First-principles data

[PBEsol+D3(BJ)-ATM+SOC] C2 Mo1 U1(001) slab in Pnma, 11.0 Å slab: work function φ = 4.80 eV
[MACE-MPA-0 (machine-learned potential)] CoPdSi4 in R-3m: lowest optical phonon frequency at Γ (imaginary shown as negative) = 82.18 cm^-1
[PET-MAD-S 1.6 (machine-learned potential)] Au2 Ta3 in I4/mmm: mean atomic volume = 17.5 Å³/atom
[vdW-DF-cx] Ba1 O6 Ru2 in Pbam (remark: doubtful: it includes the strain energy of another functional's geometry): formation energy = -1.57 eV/atom
[HSE06] ZnGeO3 in Pnma, (001) surface, 7.5 Å film: nearest-neighbor distance averaged over all atoms = 1.890 Å, vertical distance between the film's topmost and bottommost nuclei = 6.665 Å, closest atom–atom distance = 1.768 Å
[PBEsol] platinum dinitride in Pa-3, Ni-on-Pt substitution, 1 in every 16 substituted: substitutional energy = 0.15 eV
[AM05] elpasolite K2LiAlH6: Hill-averaged shear modulus GH = 25.89 GPa, isotropic Young's modulus in the Voigt–Reuss–Hill (VRH) scheme = 60.10 GPa, stiffness matrix element C11 = 51.60 GPa, stiffness matrix element C12 = 18.48 GPa, stiffness matrix element C44 = 34.94 GPa, Hill-averaged Poisson ratio = 0.161
[r²SCAN] Fe1 Zn1(110) slab in P4/mmm, 8.9 Å slab: density of states within about 0.2 eV of the Fermi energy = 0.607 states/eV per atom, DOS spin polarization near EF = -44.24 %, largest atomic spin magnetic moment = 2.973 μB
[B3LYP] Ag1 In1 S1 Se1 in I2_12_12_1: calculated largest gap near EF = 1.407 eV, calculated energy of the lowest unoccupied state relative to the highest occupied state = 1.407 eV
[PBEsol] Al2 Mg1 Pt9 in P4/mmm, neutral antisite Mg on the Pt sublattice (site 2 of 4), 48-atom supercell, referenced to the pure elements: defect formation energy = -0.79 eV
[r²SCAN] Hg4 Se4 Te1 Zn1(100) slab in Imm2, 8.6 Å slab: nearest-neighbor distance averaged over all atoms = 2.570 Å, vertical distance between the film's topmost and bottommost nuclei = 7.372 Å, closest atom–atom distance = 2.403 Å
[HSE06] A15 triniobium germanide, Y-on-Nb substitution, 1 in every 24 substituted: substitutional energy = 1.31 eV
[r²SCAN] CsRbCaCl4, (100) film, about 8 Å thick, with Cd for the outermost Ca: ionisation energy = 6.27 eV
[LDA] Bi3 Sb1 Sc4 in P2/c: density of states within about 0.4 eV of the Fermi energy = 0.239 states/eV per atom
[PBEsol] As4 Co1 Fe1 in P2/m, Pb-on-As substitution (next to 1 As, 2 Co and 1 Fe), 1 in every 16 substituted: unit-cell edge length a = 5.248 Å, length of lattice vector b = 2.926 Å, unit cell dimension c = 5.931 Å, average distance from the dopant site to its 4 nearest neighbors = 2.590 Å, change in average atomic volume = 2.524 %
[HSE06] Fe2 In1 Zr2 in P4/mbm (remark: doubtful: the cells may be in different spin or electronic states, so their differences needn't come from the stated change): density of states within about 0.4 eV of the Fermi energy = 0.553 states/eV per atom, DOS spin polarization near EF = -5.36 %, largest atomic spin magnetic moment = 2.752 μB
[HSE06] Cu2 Hf1 S4 Tl2 in C2/m: calculated VBM–CBM gap = 1.20 eV
[MS-B86bl] Hf2ZrC2N in P3m1 (remark: doubtful: it includes the strain energy of another functional's geometry): formation energy = -1.26 eV/atom
[PBEsol] RbLi2AsCl6 in R-3: mean atomic volume = 26.7 Å³/atom
[SCAN+rVV10] Cs2 F6 Mo1 in P-3m1: largest atomic spin magnetic moment = 1.685 μB
[mTASK] In3 O2 Ti9 in P-3m1: density of states within about 0.4 eV of the Fermi energy = 0.807 states/eV per atom
[HSE06] As1 Ga1 In4 Sb4 in I-4m2: calculated direct gap Eg,dir = 0.215 eV
[r²SCAN] Li3 O4 U1(100) slab in I4/mmm, 8.9 Å slab (remark: doubtful): work function φ = 2.12 eV
[revTPSS] calcium wolframate(010) slab in P2/c, 11.5 Å slab: electron affinity = 3.24 eV